First-principles data

Formula, Symmetry, System, Functional, Remark, Result
"NH2- and NH-covered beta-phase Si3N4(0001) (6.0 and 6.0 per nm², respectively)", -, "surface N atom (bonded to 2 H, and to O of the adsorbate; accepting an H bond from N; 0.6 Å above the adsorbate-free surface's top heavy atom) beside reacted atomic O (turned into H2NO (with NH2 from the slab, on Si)), surface coverage 0.67 nm⁻²", r2SCAN on r2SCAN+rVV10 geometries, other products may be lower, Q_Bader of N (ground state) -0.63 e
hydroxylated (-111) face of monoclinic-phase HfO2 bearing 2.3 terminal and 2.3 bridging OH groups per square nanometer, -, "N atom (in C8H21HfN2O; bonded to 2 C and Hf, and to Hf of the surface) of the adsorbed product of the step O-Hf(NEt2)3* + H2O → O-Hf(NEt2)2(OH)* + HNEt2 (earlier: Hf(NEt2)4 binds at O-H and loses NEt2 as HNEt2), surface coverage 0.76 nm⁻²", r2SCAN on r2SCAN+rVV10 geometries, the product may have lower forms, Q_Bader of N (ground state) -1.30 e; Bader charge of N with the core hole (hole charge included) -1.21 e; adsorbate's uptake of Bader electrons in response to core ionisation (overstates the charge transfer) 0.21
α-cristobalite SiO2(101) surface with 4.9 single silanol groups per nm², -, "N atom (in C7H19HfN2O; bonded to 2 C and Hf; one of 2 alike) of the adsorbed product of the step O-Hf(NEtMe)3* + MeOH → O-Hf(NEtMe)2(OMe)* + HNEtMe (earlier: Hf(NEtMe)4 binds at O-H and loses NEtMe as HNEtMe), surface coverage 0.61 nm⁻²", r2SCAN on r2SCAN+rVV10 geometries, the product may have lower forms, Q_Bader of N (ground state) -1.30 e; Bader charge of N with the core hole (hole charge included) -1.20 e; adsorbate's uptake of Bader electrons in response to core ionisation (overstates the charge transfer) 0.11; range of initial-state N 1s core-level shifts among like atoms (max − min) 0.28 eV
clean rutile TiO2(110), -, "N atom (in C2H6N; bonded to 2 C, and to Ti of the surface) of the adsorbed product of the step SiMe3(NMe2) → SiMe3* + NMe2*, surface coverage 0.87 nm⁻²", r2SCAN on r2SCAN+rVV10 geometries, the product may have lower forms, Q_Bader of N (ground state) -1.19 e; Bader charge of N with the core hole (hole charge included) -1.17 e; adsorbate's uptake of Bader electrons in response to core ionisation (overstates the charge transfer) 0.46
wurtzite GaN, -, "B–vacancy complex (BGa–VN), defect charge of +3", r²SCAN, -, mean Bader charge on 3 N atoms at 2.0 Å from the defect centre -1.82 e; Bader effective charge of an individual Ga atom at a distance of 2.9 Å from the defect center 1.64 e; mean Bader charge on 2 Ga atoms at 3.0 Å from the defect centre 1.50 e; Bader effective charge of an individual Ga atom at a distance of 3.1 Å from the defect center 1.52 e; mean Bader charge on 4 Ga atoms at 3.2 Å from the defect centre 1.63 e; Bader effective charge of an individual N atom at a distance of 3.4 Å from the defect center -1.58 e
"AlN(10-10), with one NH2 on each top Al and one H on each top N", -, "surface N atom (bonded to 3 Al, and to Al of the adsorbate; 1.7 Å below the adsorbate-free surface's top heavy atom) beside the adsorbed product of the step N-AlMe(OiPr)* + NH3 → N-Al(NH2)(OiPr)* + CH4 (earlier: AlMe2(OiPr) monomer binds at N-H and loses Me as CH4), coverage 1.08 per nm²", r2SCAN on r2SCAN+rVV10 geometries, the product may have lower forms, Q_Bader of N (ground state) -2.40 e; Bader charge of N with the core hole (hole charge included) -1.77 e
monoclinic ZrO2, P2_1/c, "N interstitial (N_i), charge -1, on the O site with 3 Zr at 2.05 to 2.16 Å, atom: N with 1 O at 1.49 Å and 3 Zr at 2.11 to 2.17 Å, part of the defect", r²SCAN, -, QTAIM atomic charge of N in the ground state -0.88 e
ruthenium (0001) bearing a complete H adlayer in the fcc positions, -, "N atom (bonded to H, 2 C and Hf) of intact adsorbed Hf(NMe2)4, surface coverage 0.99 nm⁻²", r2SCAN on r2SCAN+rVV10 geometries, "partly dissociated, with a bond stretched by over 18%; a bond of the surface opens", Q_Bader of N (ground state) -1.21 e; Bader charge of N with the core hole (hole charge included) -1.24 e; adsorbate's uptake of Bader electrons in response to core ionisation (overstates the charge transfer) 0.50
clean W(110) surface, -, "N atom (bonded to H and 2 C, and to W of the surface) of intact adsorbed pyrrole, surface coverage 0.88 nm⁻²", r2SCAN on r2SCAN+rVV10 geometries, -, Q_Bader of N (ground state) -1.20 e; Bader charge of N with the core hole (hole charge included) -1.21 e; adsorbate's uptake of Bader electrons in response to core ionisation (overstates the charge transfer) 0.73
adsorbate-free cubic-phase TaN(100) with structural distortion, -, "N atom (in N2; bonded to N) of reacted N2O (split into N2 (on Ta) and O (on Ta)), surface coverage 0.65 nm⁻²", r2SCAN on r2SCAN+rVV10 geometries, "the thin slab distorts; the surface is metastable, as it has a lower form; other products may be lower", Q_Bader of N (ground state) 0.28 e; Bader charge of N with the core hole (hole charge included) -0.68 e; adsorbate's uptake of Bader electrons in response to core ionisation (overstates the charge transfer) 1.14
one additional N atom incorporated in an amorphous W2N matrix, -, "in one cell, at the most stable site, with nearby atoms W 2.09, W 2.09, W 2.09, W 2.14, W 2.19 Å away", r²SCAN, a learned potential made the glass, AIM charge of N -1.51 e; approximate partial molar volume of nitrogen (per atom) 4.9 Å^3; largest displacement magnitude among host atoms (on W) 0.84 Å
clean (110) surface of GaAs, -, "N atom (bonded to 2 C, and to Ga of the surface) of intact adsorbed pyridine, surface coverage 0.74 nm⁻²", r2SCAN on r2SCAN+rVV10 geometries, "less sure, as electrons probably drifted into a level that the hole pulls down", Bader charge of N with the core hole (hole charge included) -1.25 e; adsorbate's uptake of Bader electrons in response to core ionisation (overstates the charge transfer) 0.46
4H-SiC, P6_3mc, "P–N complex (P_Si–N_i), 4H polytype, charge 0, on the Si site with 4 C at 1.89 to 1.90 Å, atom: N with 1 C at 1.42 Å, 1 P at 1.57 Å and 1 Si at 1.98 Å, part of the defect", r²SCAN, -, QTAIM atomic charge of N in the ground state -1.90 e